Calculated properties

BEEF-vdW run on Ti3PtO (titanium platinum oxide) (space group I4/mcm, tetragonal), Zr atom occupying a Ti lattice site (15-fold site), 4.17% Zr finished: DOS within ~0.4 eV of E_F = 0.990 states/eV per atom
SCAN+rVV10 run on Na2CoS2 (sodium cobalt sulfide) (space group Ibam, orthorhombic), Sb atom occupying a S lattice site, 1 in 12 finished: DOS within ~0.4 eV of E_F = 0.241 states/eV per atom, spin polarization ratio near the Fermi energy = -12.95 %, total spin magnetic moment of the cell = 16.99 μB, max. atomic spin moment m_s = 2.304 μB
AM05 run on Cs2PbCrCl6 (space group I4/m), Bi substituting for Pb, 1 in 4 finished: DOS within ~0.4 eV of E_F = 0.171 states/eV per atom, spin polarization ratio near the Fermi energy = 99.54 %, total spin magnetic moment of the cell = 17 μB, max. atomic spin moment m_s = 3.658 μB
r²SCAN+SOC run on ScIn2Hf4N7 (scandium indium hafnium nitride) (space group C2/m, monoclinic), Pb atom occupying an In lattice site, 1 in 4 finished: DOS within ~0.4 eV of E_F = 0.178 states/eV per atom
r²SCAN+D3(BJ) run on alpha-molybdenum diboride finished: DOS within ~0.4 eV of E_F = 0.463 states/eV per atom
DFT-HSE06 run on LaIrCoSi2 (lanthanum iridium cobalt silicide) (space group I-4m2, tetragonal), neutral Si vacancy defect, 25-atom cell finished: DOS within ~0.4 eV of E_F = 0.367 states/eV per atom
HSEsol run on SnSeTe (space group P21/m) finished: DOS within ~0.4 eV of E_F = 0.178 states/eV per atom
DFT-r2SCAN run on intermetallic Ir3Zn (space group I4/mmm, tetragonal), Ag atom occupying a Zn lattice site, 1 in 8 finished: DOS within ~0.4 eV of E_F = 0.618 states/eV per atom
DFT-r2SCAN run on Ta4AlC3 (space group P63/mmc), Ge substituting for C (site 1 of 2), 4.17% Ge finished: DOS within ~0.4 eV of E_F = 0.308 states/eV per atom
DFT-r2SCAN run on Si2CGe (space group Pmm2, orthorhombic), neutral Si vacancy defect (site 5 of 6), 48-atom cell finished: DOS within ~0.4 eV of E_F = 0.105 states/eV per atom
HSE06+D3(BJ) run on TaSnPt2Se8 (tantalum tin platinum selenide) (space group Pm, monoclinic) finished: DOS within ~0.4 eV of E_F = 0.195 states/eV per atom
DFT-PBEsol run on intermetallic Ti2Ir3Rh3 (space group P-6m2, hexagonal), neutral Ti vacancy defect (site 1 of 2), 24-atom cell finished: DOS within ~0.4 eV of E_F = 0.845 states/eV per atom
DFT-HSE06 run on intermetallic BaPtAl2 (space group R3m, rhombohedral) finished: DOS within ~0.4 eV of E_F = 0.581 states/eV per atom
BEEF-vdW run on La2Pt3NiSi4 (lanthanum platinum nickel silicide) (space group P-4m2, tetragonal), neutral Pt-on-La antisite, 30-atom cell finished: DOS within ~0.4 eV of E_F = 0.506 states/eV per atom
BEEF-vdW run on intermetallic Ca2RhIn3 (space group P6_3/mmc, hexagonal), neutral Rh vacancy defect, 36-atom cell finished: DOS within ~0.4 eV of E_F = 0.532 states/eV per atom
HSE12s run on Ti4Mo4C3N5 (space group P3m1, trigonal) finished: DOS within ~0.4 eV of E_F = 0.388 states/eV per atom
BLYP run on L12 TaRh3 finished: DOS within ~0.4 eV of E_F = 0.646 states/eV per atom
BLYP run on Ba2Pd6SiP (space group R-3m, rhombohedral), neutral C in an interstitial position, 30-atom cell finished: DOS within ~0.4 eV of E_F = 0.327 states/eV per atom
DFT-PBEsol run on ordered Hf1.5Zr2.5C2SO (space group Pm, monoclinic) finished: DOS within ~0.4 eV of E_F = 0.287 states/eV per atom, energy relative to the composition-weighted average of Zr4C2SO and Hf4C2SO in their R-3m forms = -2.407 meV per atom
DFT-HSE06 run on Hf2TiMoN2 (space group Amm2), S substituting for N (next to 4 Hf, 1 Mo and 1 Ti), 1 in 8 finished: DOS within ~0.4 eV of E_F = 0.401 states/eV per atom
DFT-r2SCAN run on Ga4PBiSb2 (space group P-42m, tetragonal) finished: DOS within ~0.4 eV of E_F = 0.047 states/eV per atom, Hill shear modulus = 34.68 GPa, aggregate Young's modulus Y (VRH) = 86.16 GPa, energy relative to the composition-weighted average of Ga4PBi3 and Ga4PSb3 in their P-43m forms = 4.888 meV per atom, Poisson's ratio (Hill) = 0.242, polycrystalline longitudinal elastic wave velocity v_l = 4.185 km/s
DFT-HSE06 run on SrFe2PAs (space group I4mm, tetragonal), neutral Fe vacancy defect, 25-atom cell finished: DOS within ~0.4 eV of E_F = 0.419 states/eV per atom
r²SCAN+SOC run on Zr5Sb3S (space group P6_3/mcm, hexagonal) finished: DOS within ~0.4 eV of E_F = 0.525 states/eV per atom
DFT-r2SCAN run on intermetallic AuCu2 (space group P6_3/mmc, hexagonal), neutral C in an interstitial position, 36-atom cell finished: DOS within ~0.4 eV of E_F = 0.304 states/eV per atom
DFT-HSE06 run on LaLuRh5B4 (lanthanum lutetium rhodium boride) (space group Fmm2, orthorhombic) finished: DOS within ~0.4 eV of E_F = 0.243 states/eV per atom
DFT-HSE06 run on ZrAl2Si (zirconium aluminum silicide) (space group I4/mmm, tetragonal) finished: DOS within ~0.4 eV of E_F = 0.290 states/eV per atom
DFT-r2SCAN run on Ta3Bi2S6 (tantalum bismuth sulfide) (space group P6_3/mcm, hexagonal), neutral S-on-Bi antisite, 44-atom cell finished: DOS within ~0.4 eV of E_F = 0.325 states/eV per atom
SOGGA run on TiPo (space group P6_3/mmc, hexagonal), Sn atom occupying a Po lattice site, 1 in 18 (remark: doubtful: the cells may differ in a second way, such as a distortion that only some of them made, so their differences needn't come from the stated change) finished: DOS within ~0.4 eV of E_F = 1.136 states/eV per atom
HISS run on intermetallic V2Ir3Zn (space group P4/mmm, tetragonal) finished: DOS within ~0.4 eV of E_F = 0.582 states/eV per atom
DFT-HSE06 run on intermetallic Pd2Au7 (space group P-31m, trigonal), Ag atom occupying an Au lattice site (next to 6 Au and 6 Pd), 1 in 21 finished: DOS within ~0.4 eV of E_F = 0.259 states/eV per atom
DFT-PBEsol run on HfZr2B6 (space group P6/mmm), Ti substituting for Zr, 1 in 12 finished: DOS within ~0.4 eV of E_F = 0.100 states/eV per atom
DFT-r2SCAN run on intermetallic Ru6CoAg (space group P4/mmm, tetragonal), Ni atom occupying a Co lattice site, 1 in 4 finished: DOS within ~0.4 eV of E_F = 1.292 states/eV per atom